Simulation summary

When the Al_Ga defect in GaSnTi₄ (P-6m2) (1/6 substitution) is calculated with r2SCAN+SOC, the mean density of states in a window of roughly ±0.4 eV centred on EF is 0.881 states/eV per atom.

When the (100) surface of Ag₂BaSe₂SiTe₂ (C2) (3.7 Å slab) is calculated with DFT-HSE06, the computed energy band gap is 2.53 eV.

When the V_Cd× defect (site 2 of 3) in Cd₅Se₈Sn₃ (R-3m) (relative to the pure elements, supercell of 32 atoms) is calculated with DFT-PBEsol, the ΔEf is 0.87 eV.

We ran DFT-HSE06 on the Hf_Sn× defect in HfO₈Si₂Sn (Cmmm) (relative to the pure elements, supercell of 48 atoms) (remark: doubtful: it includes the strain energy of another functional's geometry) and found that its ΔEf is -5.58 eV.

When the Ag_Pt defect in CoPt₄ (C2/m) (1/24 substitution) is calculated with MACE-MPA-0 (machine-learned potential), the substitution energy is 0.51 eV.

We ran DFT-PBEsol on the Si_Al defect in AlCl₆Cs₂Li (Fm-3m) (1/4 substitution) and found that its total magnetization of the cell is 1 μB and its maximum site-projected spin moment is 0.289 μB.

When a neutral Ge vacancy in tetragonal GeP (I4mm) (32-atom cell, Ge-rich) is calculated with DFT-HSE06 (remark: doubtful: it includes the strain energy of another functional's geometry), the ΔEf is 1.28 eV.

We ran r2SCAN+rVV10 on CaNi₂O₅ (Pmmn) and found that its net spin moment is 0.26 μB/atom.

We ran PET-OMAD-S (machine-learned potential) on Y substituting for Nb in Nb2AlC MAX phase (P63/mmc) (1 in 16) and found that its substitution energy is 0.76 eV.

When Pb₆S₂SeTe₃ (Cm) is calculated with DFT-PBEsol, the theoretical density is 8.212 g/cm3, the avg. NN distance rNN is 3.049 angstrom, the unit-cell parameter a is 22.77 angstrom, the b lattice parameter is 4.387 angstrom, the unit-cell edge length c is 7.596 angstrom and the angle β between the conventional lattice vectors a and c is 109.5 °.

We ran DFT-PBEsol on K2LiAgSe2 (P-4m2) and found that its K0 is 29 GPa.

We ran r2SCAN+D3(BJ)+SOC on IrRhSiZn (F-43m) and found that its formation energy per atom is -0.59 eV atom⁻¹.

When the Mo_Zr defect in CRu₃Zr (Pm-3m) (1/8 substitution) is calculated with DFT (LDA) (remark: doubtful: it includes the strain energy of another functional's geometry), the substitution energy is 2.79 eV.

We ran DFT-r2SCAN on the Pt_Si defect (site 4 of 5) in 15R-CSi (R3m) (1/35 substitution) and found that its unit-cell parameter a is 3.086 angstrom, its unit-cell edge length c is 37.95 angstrom, its average distance from the dopant site to its 4 nearest neighbors is 2.064 angstrom and its lattice volume change on a per-atom basis is 0.982 %.

When Ag₂AsBiCu₄Se₈ (Amm2) is calculated with DFT (LDA) (remark: doubtful: it includes the strain energy of another functional's geometry), the energy of mixing ΔE_mix (reference states: AgCu₂AsSe₄ and AgCu₂BiSe₄, both in space group I-42m) is 8.808 meV per atom.

We ran r2SCAN+rVV10 on the K_La× defect in KLaO₆Ti₂ (Imm2) (40-site supercell) and found that its computed width of the largest electronic gap close to EF is 2.188 eV and its computed HOMO-LUMO gap is 0.000 eV.